Calculated properties

Ni4Pd3 (space group Immm) by MACE-MPA-0 (machine-learned potential) => VRH shear modulus G 72.44 GPa, VRH Young's modulus 191.4 GPa, Hill-averaged Poisson ratio 0.321, polycrystalline longitudinal elastic wave velocity v_l 5.205 km/s, transverse sound velocity v_t of the polycrystalline aggregate 2.671 km/s, elastic-constant Debye temperature T_D 379.4 K
Ga2AlB2P5 (space group R3m) by PET-OMAD-S (machine-learned potential) => VRH shear modulus G 57.77 GPa, VRH Young's modulus 145.7 GPa, stiffness matrix element C11 176.7 GPa, stiffness matrix element C12 59.35 GPa, stiffness matrix element C13 52.60 GPa, stiffness matrix element C33 236.3 GPa
BaCa2Cu2Ga2 (space group R-3m) by PET-OMat-S (machine-learned potential) => VRH shear modulus G 15.20 GPa, VRH Young's modulus 39.44 GPa, stiffness matrix element C11 66.04 GPa, stiffness matrix element C12 35.58 GPa, stiffness matrix element C13 18.92 GPa, stiffness matrix element C33 35.98 GPa
Ca5Au4Al (space group P4/mmm) by SevenNet-0 (machine-learned potential) => VRH shear modulus G 15.76 GPa, VRH Young's modulus 42.32 GPa, stiffness matrix element C11 61.61 GPa, stiffness matrix element C12 36.10 GPa, stiffness matrix element C13 37.07 GPa, stiffness matrix element C33 58.74 GPa
TcOF4 (space group C2/c) by rVV10 => VRH shear modulus G 9.06 GPa, VRH Young's modulus 23.27 GPa, Hill-averaged Poisson ratio 0.284
Sn4GaCa (space group Immm) by PET-OMat-S (machine-learned potential) => VRH shear modulus G 15.02 GPa, VRH Young's modulus 40.07 GPa, Hill-averaged Poisson ratio 0.334, polycrystalline longitudinal elastic wave velocity v_l 3.185 km/s, transverse sound velocity v_t of the polycrystalline aggregate 1.589 km/s, elastic-constant Debye temperature T_D 176.5 K
Zn2SrO3 (space group Immm) by SevenNet-0 (machine-learned potential) => VRH shear modulus G 47.95 GPa, VRH Young's modulus 126.3 GPa, Hill-averaged Poisson ratio 0.317, polycrystalline longitudinal elastic wave velocity v_l 5.568 km/s, transverse sound velocity v_t of the polycrystalline aggregate 2.880 km/s, elastic-constant Debye temperature T_D 410.8 K
TaIr3 (space group I4/mmm) by MACE-MPA-0 (machine-learned potential) => VRH shear modulus G 199.2 GPa, VRH Young's modulus 507.3 GPa, stiffness matrix element C11 581.3 GPa, stiffness matrix element C12 284.6 GPa, stiffness matrix element C13 263.9 GPa, stiffness matrix element C33 572.6 GPa
AlTlPAs (space group Pmm2) by MACE-MPA-0 (machine-learned potential) => VRH shear modulus G 20.34 GPa, VRH Young's modulus 55.20 GPa, Hill-averaged Poisson ratio 0.357, polycrystalline longitudinal elastic wave velocity v_l 4.071 km/s, transverse sound velocity v_t of the polycrystalline aggregate 1.921 km/s, elastic-constant Debye temperature T_D 218.9 K
ordered BaCd0.5Zn0.5OS (space group P3m1) by rVV10 => VRH shear modulus G 22.52 GPa, VRH Young's modulus 59.71 GPa, stiffness matrix element C11 89.10 GPa, stiffness matrix element C12 48.38 GPa, stiffness matrix element C13 41.46 GPa
Pd2Co (space group Immm) by SevenNet-0 (machine-learned potential) => VRH shear modulus G 47.21 GPa, VRH Young's modulus 130.4 GPa, Hill-averaged Poisson ratio 0.381, polycrystalline longitudinal elastic wave velocity v_l 4.819 km/s, transverse sound velocity v_t of the polycrystalline aggregate 2.111 km/s, elastic-constant Debye temperature T_D 293.1 K
AuNi3S (space group Pm-3m) by SOGGA => VRH shear modulus G 38.94 GPa, VRH Young's modulus 108.5 GPa, stiffness matrix element C11 374.8 GPa, stiffness matrix element C12 64.89 GPa, stiffness matrix element C44 7.17 GPa, Hill-averaged Poisson ratio 0.393
Ru4Ta (space group I4/m) by MACE-MPA-0 (machine-learned potential) => VRH shear modulus G 116.7 GPa, VRH Young's modulus 305.1 GPa, stiffness matrix element C11 402.0 GPa, stiffness matrix element C12 202.7 GPa, stiffness matrix element C13 198.1 GPa, stiffness matrix element C33 374.5 GPa
AlNiCu (space group P3m1) by PET-OMat-S (machine-learned potential) => VRH shear modulus G 52.87 GPa, VRH Young's modulus 140.0 GPa, stiffness matrix element C11 191.4 GPa, stiffness matrix element C12 98.38 GPa, stiffness matrix element C13 92.02 GPa, stiffness matrix element C33 247.5 GPa
ordered Ba0.5Sr0.5Pb2O3 (space group Amm2) by SevenNet-l3i5 (machine-learned potential) => VRH shear modulus G 11.92 GPa, VRH Young's modulus 32.06 GPa, Hill-averaged Poisson ratio 0.345, polycrystalline longitudinal elastic wave velocity v_l 2.664 km/s, transverse sound velocity v_t of the polycrystalline aggregate 1.295 km/s, elastic-constant Debye temperature T_D 153.7 K
CaNaSbCl6 (space group P312) by MACE-MPA-0+D3(BJ) (machine-learned potential) => VRH shear modulus G 9.87 GPa, VRH Young's modulus 25.57 GPa, stiffness matrix element C11 37.80 GPa, stiffness matrix element C12 18.02 GPa, stiffness matrix element C13 13.69 GPa, stiffness matrix element C33 26.03 GPa
Pt8Mg (space group I4/mmm) by EAM (force field) => VRH shear modulus G 53.51 GPa, VRH Young's modulus 149.4 GPa, stiffness matrix element C11 308.5 GPa, stiffness matrix element C12 183.9 GPa, stiffness matrix element C13 218.7 GPa, stiffness matrix element C33 306.7 GPa
BiAs3Te6 (space group P21/m) by PET-MAD-S 1.6 (machine-learned potential) => VRH shear modulus G 7.03 GPa, VRH Young's modulus 17.91 GPa, Hill-averaged Poisson ratio 0.273, polycrystalline longitudinal elastic wave velocity v_l 1.964 km/s, transverse sound velocity v_t of the polycrystalline aggregate 1.097 km/s, elastic-constant Debye temperature T_D 112.2 K
ordered Zr0.5Hf0.5SeTe (space group P2/m) by rev-vdW-DF2 => VRH shear modulus G 20.41 GPa, VRH Young's modulus 49.99 GPa, Hill-averaged Poisson ratio 0.225
MoTi (space group Pmmn) by EAM (force field) => VRH shear modulus G 70.29 GPa, VRH Young's modulus 184.8 GPa, Hill-averaged Poisson ratio 0.314, polycrystalline longitudinal elastic wave velocity v_l 5.990 km/s, transverse sound velocity v_t of the polycrystalline aggregate 3.118 km/s, elastic-constant Debye temperature T_D 407.9 K
In2CdCu2Se5 (space group Cm) by PBEsol => VRH shear modulus G 20.66 GPa, VRH Young's modulus 55.63 GPa, Hill-averaged Poisson ratio 0.346, polycrystalline longitudinal elastic wave velocity v_l 3.901 km/s, transverse sound velocity v_t of the polycrystalline aggregate 1.892 km/s, elastic-constant Debye temperature T_D 216.9 K
SnSSe (space group P2) by r²SCAN+D3(BJ) => VRH shear modulus G 11.39 GPa, VRH Young's modulus 29.52 GPa, Hill-averaged Poisson ratio 0.296
FeCoPd (space group Pnma) by PET-OMat-S (machine-learned potential) => VRH shear modulus G 76.96 GPa, VRH Young's modulus 192.5 GPa, Hill-averaged Poisson ratio 0.251, polycrystalline longitudinal elastic wave velocity v_l 4.801 km/s, transverse sound velocity v_t of the polycrystalline aggregate 2.769 km/s, elastic-constant Debye temperature T_D 397.6 K
Mo3V4 (space group R-3m) by MACE-MPA-0 (machine-learned potential) => VRH shear modulus G 65.58 GPa, VRH Young's modulus 181.3 GPa, stiffness matrix element C11 329.9 GPa, stiffness matrix element C12 197.7 GPa, stiffness matrix element C13 229.6 GPa, stiffness matrix element C33 336.4 GPa